DFT results

Compound, Space group, Case, Method, Remark, Result
an O vacancy holding two H in amorphous In-Zn oxide (In:Zn = 1:2), -, "7 sampled sites that can trap electrons, Fermi level at the conduction band minimum", r2SCAN meta-GGA, a learned potential made the glass; not checked against measurements, fraction of sites with stable charge state +2 100 %
Cl* on N/Ti-terminated TiN(100), -, -, detailed balance with unit sticking on optB88-vdW//rev-vdW-DF2, the same calculation in rev-vdW-DF2 missed its lab check on binding energies, log10 of the thermal desorption rate constant k_des in s⁻¹ at 200 °C -28.2; log10 of the thermal desorption rate constant k_des in s⁻¹ at 300 °C -20.9; log10 of the thermal desorption rate constant k_des in s⁻¹ at 400 °C -15.7
beta-Si3N4, P63/m, "Mg on Si's site next to interstitial H, charge 0, spin 1/2, about Cs symmetry, nucleus: Si with 4 N at 1.73 to 1.74 Å, 3.33 Å from the atom with the most spin, mean of 2 alike", r2SCAN on HSE06 geometries, the isotropic part lacks core polarization, isotropic hyperfine constant a(²⁹Si) 4.49 MHz; anisotropic HF interaction constant b for ²⁹Si (defined by A∥ = a + 2b) -0.59 MHz
"Ru(0001), with a full layer of H in fcc hollows", -, surface Ru atom (bonded to 3 H and 9 Ru; level with the surface's top heavy atom; one of 16 alike), r2SCAN on r2SCAN+rVV10 geometries, -, "ground-state q_Bader(Ru) 0.18 e; Q_Bader of Ru (final state, incl. core-hole charge) -0.14 e"
free-standing (001) nanosheet of β-Ga2O3 (C2/m) containing 6 layers of cations, -, "orientation referred to a 12.2 Å × 3.0 Å × 5.8 Å cell, 2×1 periodic cell, after adsorption of 1 H2O per 37 Å² on each face", r2SCAN+rVV10, not checked against measurements; sensitive to the arrangement of H, "abs(E_vac(top face) − E_vac(bottom face)) 0.00 eV; ΔIP vs. bare film (bulk VBM reference, mean of both surfaces) -2.56 eV"
HF adsorbed on freestanding graphene, -, "molecular adsorption, coverage 0.77 nm⁻²", r2SCAN+rVV10, -, "q_ads (Bader, net) -0.03 e; Φ(with adsorbate) − Φ(without adsorbate) 0.55 eV"
single P_Si defect 0.6 Å beneath the Si-terminated (111) surface of C54-TiSi2, -, "crystal axes a, b, c in order of increasing length", r2SCAN+rVV10 on rescaled rev-vdW-DF2 geometries, the same calculation in rev-vdW-DF2 missed its lab check on pure metals; the clean surface is partly reconstructed, "substitution energy of P for Si (P referenced to gas-phase PH3 minus 3/2 H2, Si to solid Si) -0.98 eV; energy of segregation from the corresponding site 4.4 Å deep to this site (negative if favorable) -0.48 eV"
BaCu2Ga, R-3m, at the r2SCAN equilibrium geometry, r2SCAN + Boltzmann transport with a constant relaxation time, this method missed its lab check on Hall coefficients for a constant mean free path; so anisotropic that a polycrystal's value can lie far from the mean, "weak-field ordinary Hall coefficient at 295 K with the magnetic field along the a axis 0.356 ×10⁻¹⁰ m³/C; low-field ordinary RH (295 K, H ∥ c) 2.30 ×10⁻¹⁰ m³/C; ordinary Hall coefficient R0 in the weak-field limit at 295 K, averaged over directions (negative for electron-like carriers) 1.00 ×10⁻¹⁰ m³/C"